Simulation summary

Q: What does r²SCAN give for TaCu6Al5 in Cmmm (+1.6% biaxial strain in the (001) plane)?
A: The DOS within ~0.4 eV of E_F is 0.375 states/eV per atom, the energy difference ΔE with respect to the unstrained lattice is 1.622 meV/atom and the mean in-plane normal stress in the tension-positive convention is 0.978 GPa.

Q: What does LDA give for PtCo₇ in Fmm2?
A: The calculated band gap E_g is 0.00 eV.